DFT results

* LiNbO3 (lithium niobium oxide) [R-3], ordering with R3 symmetry, 57% of pairs unlike: DFT (PBEsol) density 3.388 g/cm³, mean distance to the nearest neighbour 1.855 Å, lattice constant a 5.345 Å, lattice constant c 35.15 Å [expt.: LiNbO3 (R3c): density = 4.64 g/cm³ (298 K)]
* intermetallic LiMg2 [P-6m2]: DFT (PBEsol) density 1.436 g/cm³, mean distance to the nearest neighbour 3.068 Å, lattice constant a 3.132 Å, lattice constant c 15.12 Å, shortest distance from Mg to another atom 3.049 Å
* NbTa2CN2 [Imm2]: DFT (PBE) density 11.64 g/cm³, mean distance to the nearest neighbour 2.105 Å, lattice constant a 5.857 Å, lattice constant b 9.094 Å, lattice constant c 5.303 Å
* Hf3S4Se2 [P3m1]: PBE+D3(BJ) density 6.764 g/cm³, mean distance to the nearest neighbour 2.565 Å, lattice constant a 3.637 Å, lattice constant c 17.60 Å
* In4GaSb5 (indium gallium antimonide) [Imm2]: DFT (PBEsol) density 5.663 g/cm³, mean distance to the nearest neighbour 2.754 Å, lattice constant a 4.556 Å, lattice constant b 22.77 Å, lattice constant c 6.433 Å, mean distance from the Sb site to its 4 nearest neighbours 2.789 Å
* Hg4Se3S [P-43m], +2.4% isotropic strain within the (001) plane: DFT (PBEsol) density 7.836 g/cm³, mean distance to the nearest neighbour 2.611 Å, shortest distance from S to its first shell of neighbours 2.578 Å, longest distance from S to its first shell of neighbours 2.578 Å, strain normal to the (001) plane -3.714 %
* Cr2F5 [C2/c], spins alternating (110) planes: DFT (PBE) density 3.487 g/cm³, mean distance to the nearest neighbour 1.930 Å
* FeCoPdNi [Pmmm]: DFT (PBE) density 9.396 g/cm³, mean distance to the nearest neighbour 2.568 Å, lattice constant a 3.624 Å, lattice constant b 3.638 Å, lattice constant c 3.751 Å, mean distance from the Co site to its 12 nearest neighbours 2.596 Å
* AlBNAs [P3m1]: r²SCAN+rVV10 density 3.758 g/cm³, mean distance to the nearest neighbour 2.074 Å, lattice constant a 2.630 Å, mean distance from the Al site to its 9 nearest neighbours 2.683 Å
* L12 GaPt3 [Pm-3m]: DFT (PBE) density 17.77 g/cm³, mean distance to the nearest neighbour 2.787 Å, lattice constant a 3.941 Å, mean distance from the Ga site to its 12 nearest neighbours 2.787 Å [expt.: a = 3.892 Å (γ', AuCu3 type)]
* Ba2KPCl2 [P-6m2]: DFT (PBE) density 3.256 g/cm³, mean distance to the nearest neighbour 3.210 Å, lattice constant a 4.499 Å, lattice constant c 12.09 Å, mean distance from the K site to its 6 nearest neighbours 3.251 Å
* intermetallic WMn [Pm-3m]: DFT (PBEsol) (remark: not the ground state) density 15.12 g/cm³, mean distance to the nearest neighbour 2.573 Å, lattice constant a 2.971 Å, shortest distance from W to another atom 2.573 Å
* SnSi2 [P6/mmm]: DFT (PBE) density 4.775 g/cm³, mean distance to the nearest neighbour 2.675 Å, lattice constant a 4.237 Å, lattice constant c 3.911 Å, shortest distance from Sn to another atom 3.132 Å
* Cu3AuOS [R3m]: DFT (PBE) density 6.858 g/cm³, mean distance to the nearest neighbour 1.952 Å
* HfO2 [P3221]: DFT (PBEsol) (remark: doubtful) density 4.802 g/cm³ [expt.: HfO2 (tetragonal, P42/nmc): density = 10.1 g/cm³]
* CuAsSe2 [R3m]: DFT (PBE) density 5.026 g/cm³, mean distance to the nearest neighbour 2.423 Å, lattice constant a 4.390 Å, lattice constant c 17.60 Å, mean distance from the As site to its 4 nearest neighbours 2.545 Å [expt.: CuAsSe2 (hexagonal, R3m): a = 4.05, c = 19.72 Å (film, electron diffraction)]
* GaIn3NAs3 [Pm]: DFT (PBE) density 5.593 g/cm³, mean distance to the nearest neighbour 2.350 Å, lattice constant a 6.729 Å, lattice constant b 4.065 Å, lattice constant c 7.088 Å, β of the conventional cell 90.46 °
* PtCu [Amm2]: DFT (PBEsol) (remark: doubtful) density 15.14 g/cm³ [expt.: PtCu (hongshiite, R-3m): density = 15.63 g/cm³]
* InGa3O6 [Cm]: DFT (PBEsol) density 6.087 g/cm³, mean distance to the nearest neighbour 1.889 Å, lattice constant a 12.60 Å, lattice constant b 3.141 Å, lattice constant c 5.942 Å, β of the conventional cell 103.0 °
* NbTaGa6 [C2/m]: DFT (PBEsol) density 9.242 g/cm³, mean distance to the nearest neighbour 2.676 Å, lattice constant a 9.464 Å, lattice constant b 3.786 Å, lattice constant c 7.574 Å, β of the conventional cell 113.6 °
* Sr8Cs2Si3S5 [Fmm2]: r2SCAN meta-GGA density 3.364 g/cm³, mean distance to the nearest neighbour 2.867 Å, lattice constant a 12.12 Å, lattice constant b 16.45 Å, lattice constant c 12.00 Å, mean distance from the Cs site to its 3 nearest neighbours 3.322 Å
* In2Ga4AlAs7 [Imm2]: DFT (PBEsol) density 5.186 g/cm³, mean distance to the nearest neighbour 2.496 Å, lattice constant a 4.090 Å, lattice constant b 4.093 Å, lattice constant c 40.55 Å, mean distance from the As site to its 4 nearest neighbours 2.508 Å
* YInAl2N4 (yttrium indium aluminum nitride) [C2/m]: DFT (PBEsol) density 6.009 g/cm³, mean distance to the nearest neighbour 2.121 Å, lattice constant a 10.46 Å, lattice constant b 3.140 Å, lattice constant c 5.361 Å, β of the conventional cell 99.98 °
* TaSi3C2Ge2 [P3m1]: rev-vdW-DF2 density 6.034 g/cm³, mean distance to the nearest neighbour 2.068 Å, lattice constant a 3.135 Å, lattice constant c 14.04 Å, mean distance from the Ta site to its first shell of neighbours 2.314 Å